Computed values

formula & case & method & remark & vertical charge transition level above the VBM of amorphous InGaZnO₄ (charge -1 → -2) [eV] & Franck-Condon shift in the final state of the -1 → -2 charge transition [eV] & ΔQ between the relaxed geometries of charge states -1 and -2 [amu^½ Å] \\
\hline
zinc substituting for silicon near the interface of amorphous SiO₂ on amorphous InGaZnO₄ & layer: amorphous SiO₂, distance from interface 1: 1.1 Å, bonded atoms: 4 O & hybrid DFT (HSE06) & one site in one model; a metastable level; includes a wider rearrangement of the stack; not converged with the cell's size; this method missed its lab check; includes rebonding & 2.85 & 1.61 & 6.6 \\